Computed values

Compound & Space group & Theory & Volume [Å³/atom] \\
\hline
Ta2NbW5 & I4/mmm & DFT-r2SCAN & 16.5 \\
tetragonal ScV$_{4}$Ru$_{5}$ & P4/mmm & PET-OMAD-S (machine-learned potential) & 13.7 \\